Calculated properties

| Formula | Space group | System | Functional | Remark | Result |
|---|---|---|---|---|---|
| intermetallic Pb7Sn3 | C2/m, no. 12 | -1% biaxial strain in the (001) plane | LDA | - | density of states N(E) averaged over approximately E_F ± 0.2 eV 0.489 states/eV per atom |
| PdTeSe | Pmn21 | - | r2SCAN+SOC | - | density of states N(E) averaged over approximately E_F ± 0.2 eV 0.494 states/eV per atom |
| Y2Pd2Ge | Immm | on the lattice of La2Pd2Ge | OFR2 | - | density of states N(E) averaged over approximately E_F ± 0.2 eV 0.589 states/eV per atom |
| strontium cobalt oxide (Sr2Co3O5) | Immm, no. 71 | - | mBEEF | - | density of states N(E) averaged over approximately E_F ± 0.2 eV 0.583 states/eV per atom; spin polarisation of the electronic states near the Fermi level -72.66 %; max. atomic spin moment m_s 2.482 μ_B |
| intermetallic Mg2Pt | I4/mcm, no. 140 | - | GGA-PBEsol | doubtful | density of states N(E) averaged over approximately E_F ± 0.2 eV 0.238 states/eV per atom |
| tantalum niobium molybdenum carbide (Ta2NbMo3C3) | P3m1, no. 156 | - | GGA-PBEsol | - | density of states N(E) averaged over approximately E_F ± 0.2 eV 0.354 states/eV per atom; modulus of rigidity (Hill average) 157.6 GPa; VRH Young's modulus 396.2 GPa; second-order elastic constant C11 513.6 GPa; second-order elastic constant C12 131.6 GPa; second-order elastic constant C13 164.9 GPa |
| Ta3CN2 | Amm2 | - | r²SCAN | - | density of states N(E) averaged over approximately E_F ± 0.2 eV 0.208 states/eV per atom |
| intermetallic Nb3Ta2Mo | Amm2, no. 38 | - | SCAN+rVV10 | - | density of states N(E) averaged over approximately E_F ± 0.2 eV 1.130 states/eV per atom |
| tetragonal diplatinum silicide | - | - | HSE06 | - | density of states N(E) averaged over approximately E_F ± 0.2 eV 0.205 states/eV per atom; avg. Fermi velocity v_F 12.60 10⁵ m/s |
| GdTeSe2O | P4/nmm, no. 129 | - | r²SCAN | - | density of states N(E) averaged over approximately E_F ± 0.2 eV 0.134 states/eV per atom; spin polarisation of the electronic states near the Fermi level 0.12 %; modulus of rigidity (Hill average) 31.12 GPa; VRH Young's modulus 80.84 GPa; second-order elastic constant C11 131.5 GPa; second-order elastic constant C12 89.00 GPa |
| Si3CSn2 | Imm2, no. 44 | +1.5% biaxial strain in the (100) plane | mBEEF | - | density of states N(E) averaged over approximately E_F ± 0.2 eV 0.142 states/eV per atom |
| Ba2N2Br | C2/c, no. 15 | -2.4% uniaxial strain along [100], other dimensions held | HSE06 | - | density of states N(E) averaged over approximately E_F ± 0.2 eV 0.157 states/eV per atom; elastic strain energy 3.082 meV atom⁻¹; σ (uniaxial, tension positive) -1.658 GPa |